{"compound": "YScS3", "space_group": "Pnma", "method": "r2SCAN shifted to the HSE06 gap", "refractive index in the long-wavelength limit": 2.59, "ε_∞": 6.71, "index of refraction at 589 nm": 2.78, "optical birefringence (λ → ∞)": 0.062, "birefringence at a wavelength of 589 nm": 0.080, "Abbe number": 10}
{"compound": "monoclinic Cs3Ba2NpSe6", "space_group": "C2/m", "method": "r2SCAN+rVV10", "main component V_zz of the EFG tensor at Ba [×10²¹ V/m²]": 5.96, "Ba quadrupolar asymmetry parameter η_Q": 0.20, "magnitude of C_Q(Ba) [MHz]": 34.0, "position of the highest-frequency peak in the barium NQR spectrum [MHz]": 17.1}
{"compound": "tetragonal Ce2Ir4GeSi3", "space_group": "P-4m2", "method": "r2SCAN meta-GGA", "ΔE_f [eV atom⁻¹]": -1.1}
{"compound": "SmAuAs2", "space_group": "Cmce", "method": "r2SCAN meta-GGA", "wavelength of the reflectance dip [nm]": 440, "reflectance at the dip minimum [%]": 47}
{"compound": "hexagonal BaCu2Sn", "space_group": "P6_3/mmc", "method": "r2SCAN meta-GGA", "volume-normalised absorption cross-section of a small spherical particle in water over 400–700 nm [μm²/μm³]": 24, "volume-normalised absorption cross-section of a small spherical particle in water over 700–1350 nm [μm²/μm³]": 5.5}
{"compound": "tetragonal Sc4TiPd5", "space_group": "P4/mmm", "method": "r2SCAN meta-GGA", "magnetic moment [μ_B/atom]": 0.1}
{"compound": "trigonal CuScSe2", "space_group": "P3m1", "method": "r2SCAN meta-GGA", "B/G ratio": 2.37, "longitudinal sound velocity [km s⁻¹]": 4.74, "shear wave velocity [km s⁻¹]": 2.46, "Debye-averaged speed of sound [km s⁻¹]": 2.76, "θ_D [K]": 298, "minimum lattice contribution to the thermal conductivity [W/mK]": 0.71}
{"compound": "orthorhombic YbMgAu", "space_group": "Pnma", "method": "r2SCAN meta-GGA", "volume-normalised absorption cross-section of a small spherical particle in water over 400–700 nm [μm²/μm³]": 21, "volume-normalised absorption cross-section of a small spherical particle in water over 700–1350 nm [μm²/μm³]": 4.3}
{"compound": "tetragonal Pd3Ga", "space_group": "I4/mcm", "method": "r2SCAN meta-GGA", "G [GPa]": 42.5, "Young's modulus E [GPa]": 118, "transverse contraction ratio": 0.38, "density ρ [g/cm³]": 11, "bulk modulus under hydrostatic loading [GPa]": 169, "A^U": 1.2}
{"compound": "hexagonal Hf6CoTe2", "space_group": "P-62m", "method": "r2SCAN meta-GGA", "electronic density of states N(E_F) with SO coupling [per eV per atom]": 0.51}
{"compound": "orthorhombic NbV2WMo5", "space_group": "Cmc2_1", "method": "r2SCAN meta-GGA", "mean net atomic charge of Nb from Bader analysis [e]": 0.37, "mean net atomic charge of V from Bader analysis [e]": 0.61, "mean net atomic charge of W from Bader analysis [e]": -0.49, "mean net atomic charge of Mo from Bader analysis [e]": -0.22}
{"compound": "trigonal BaMgCr2O8", "space_group": "P-3m1", "method": "r2SCAN meta-GGA", "in-plane (ab) hole effective mass [mₑ]": 1.6}
{"compound": "orthorhombic Y4RhSn8", "space_group": "Pmm2", "method": "r2SCAN meta-GGA", "ΔE_f [eV atom⁻¹]": -0.6}
{"compound": "Ti3PdZn4", "space_group": "Pmmn", "method": "r2SCAN meta-GGA", "electron occupation of the 3d subshell per titanium atom": 3.1, "centre of gravity of the occupied Ti 3d states with respect to the Fermi energy [eV]": -1.31, "electron occupation of the 4d subshell per palladium atom": 9.4, "centre of gravity of the occupied Pd 4d states with respect to the Fermi energy [eV]": -3.59, "electron occupation of the 3d subshell per zinc atom": 9.9, "centre of gravity of the occupied Zn 3d states with respect to the Fermi energy [eV]": -7.50}
{"compound": "tetragonal MgCo2Ga2", "space_group": "P4/m", "method": "r2SCAN meta-GGA", "G [GPa]": 70.6, "Young's modulus E [GPa]": 176, "transverse contraction ratio": 0.25, "density ρ [g/cm³]": 6.93, "bulk modulus under hydrostatic loading [GPa]": 116, "A^U": 0.47}
{"compound": "monoclinic Sb2Se", "space_group": "C2/m", "method": "r2SCAN+rVV10", "mean net atomic charge of Sb from Bader analysis [e]": 0.31, "mean net atomic charge of Se from Bader analysis [e]": -0.62}